Computed values

formula, symmetry, system, theory, result
FeNi₂(110) surface, "I4/mmm, #139", 3.5 Å film, DFT-PBEsol, ⟨d_NN⟩ 2.383 Å; z_max − z_min of the slab's atomic positions 1.772 Å; shortest interatomic distance 2.368 Å
MgS₂(11-20) surface, "R-3m, #166", 5.9 Å film, DFT-r2SCAN, ⟨d_NN⟩ 2.222 Å; z_max − z_min of the slab's atomic positions 3.975 Å; shortest interatomic distance 2.070 Å
GdZnPO, R-3m, "(11-20) surface, 7.8 Å film", DFT-PBEsol, ⟨d_NN⟩ 2.264 Å; z_max − z_min of the slab's atomic positions 6.215 Å; shortest interatomic distance 2.176 Å
Ga₄InIr₅(101) surface, "P4/mmm, #123", 11.8 Å film, DFT-r2SCAN, ⟨d_NN⟩ 2.529 Å; z_max − z_min of the slab's atomic positions 11.53 Å; shortest interatomic distance 2.456 Å
YGa3Al2, P-3m1, "(10-10) surface, 11.7 Å film", DFT-r2SCAN, ⟨d_NN⟩ 2.672 Å; z_max − z_min of the slab's atomic positions 10.72 Å; shortest interatomic distance 2.522 Å
BaSrBiF2, I4mm, "(100) surface, 6.2 Å film", DFT-PBEsol, ⟨d_NN⟩ 2.578 Å; z_max − z_min of the slab's atomic positions 4.390 Å; shortest interatomic distance 2.326 Å
V₇W₆(10-11) surface, "R-3m, #166", 12.6 Å film, DFT-r2SCAN, ⟨d_NN⟩ 2.517 Å; z_max − z_min of the slab's atomic positions 11.95 Å; shortest interatomic distance 2.220 Å
Nb₆PtV(100) surface, "I4/mmm, #139", 4.6 Å film, DFT-r2SCAN, ⟨d_NN⟩ 2.605 Å; z_max − z_min of the slab's atomic positions 2.180 Å; shortest interatomic distance 2.487 Å
AuPt₂Sr₆(11-20) surface, "P-31m, #162", 14.8 Å film, DFT-r2SCAN, ⟨d_NN⟩ 2.984 Å; z_max − z_min of the slab's atomic positions 13.55 Å; shortest interatomic distance 2.903 Å
RhPdAs, P4/nmm, "(100) surface, 9.6 Å film", DFT-r2SCAN, ⟨d_NN⟩ 2.409 Å; z_max − z_min of the slab's atomic positions 7.933 Å; shortest interatomic distance 2.380 Å
Pd5AuAl6, P2/m, "(001) surface, 13.0 Å film", DFT-r2SCAN, ⟨d_NN⟩ 2.599 Å; z_max − z_min of the slab's atomic positions 11.08 Å; shortest interatomic distance 2.515 Å
As₂BaCaZn(110) surface, "Cmc2₁, #36", 8.4 Å film, DFT-HSE06, ⟨d_NN⟩ 2.669 Å; z_max − z_min of the slab's atomic positions 7.877 Å; shortest interatomic distance 2.384 Å
AlF₄Na(110) surface, "Cmcm, #63", 10.6 Å film, DFT-r2SCAN, ⟨d_NN⟩ 1.852 Å; z_max − z_min of the slab's atomic positions 9.940 Å; shortest interatomic distance 1.723 Å
xenotime-type AsO₄Sc(110) surface, -, 9.5 Å film, DFT-r2SCAN, ⟨d_NN⟩ 1.768 Å; z_max − z_min of the slab's atomic positions 9.073 Å; shortest interatomic distance 1.686 Å
KO₃Ru(10-11) surface, "R-3m, #166", 13.4 Å film, DFT-r2SCAN, ⟨d_NN⟩ 2.070 Å; z_max − z_min of the slab's atomic positions 13.41 Å; shortest interatomic distance 1.725 Å
MgZn2WN4, I-42m, "(100) surface, 9.4 Å film", DFT-HSE06, ⟨d_NN⟩ 1.889 Å; z_max − z_min of the slab's atomic positions 9.237 Å; shortest interatomic distance 1.798 Å
Rb2TeO2F4, I4/m, "(101) surface, 10.2 Å film", DFT-HSE06, ⟨d_NN⟩ 2.110 Å; z_max − z_min of the slab's atomic positions 8.180 Å; shortest interatomic distance 1.797 Å
GaNi₃Te₂, "P6₃/mmc, #194", "sheet, 4 layers", r2SCAN+D3(BJ), ⟨d_NN⟩ 2.444 Å; thickness excluding van der Waals radii 29.13 Å; average interlayer spacing 8.043 Å
InPd, -, "(001) film, about 10 Å thick, with Sn for the outermost In", DFT-PBEsol, ⟨d_NN⟩ 2.693 Å; thickness excluding van der Waals radii 8.714 Å; substituent–host nearest-neighbor distance in the film 2.728 Å
Ag₂ScY₃(101) surface, "P4/mmm, #123", 17.0 Å film, DFT-r2SCAN, ⟨d_NN⟩ 3.108 Å; z_max − z_min of the slab's atomic positions 15.76 Å; shortest interatomic distance 2.977 Å
Al₄As₄GaP(010) surface, "Cm, #8", 8.0 Å film, DFT-HSE06, ⟨d_NN⟩ 2.397 Å; z_max − z_min of the slab's atomic positions 6.513 Å; shortest interatomic distance 2.324 Å
ScIrAl2, Cmcm, "(001) surface, 3.5 Å film", DFT-r2SCAN, ⟨d_NN⟩ 2.511 Å; z_max − z_min of the slab's atomic positions 2.543 Å; shortest interatomic distance 2.483 Å
AuTa₃(110) surface, "P4/mmm, #123", 9.5 Å film, DFT-r2SCAN, ⟨d_NN⟩ 2.751 Å; z_max − z_min of the slab's atomic positions 7.279 Å; shortest interatomic distance 2.685 Å
ZrWSi, Pnma, "(001) surface, 8.2 Å film", DFT-r2SCAN, ⟨d_NN⟩ 2.596 Å; z_max − z_min of the slab's atomic positions 6.591 Å; shortest interatomic distance 2.511 Å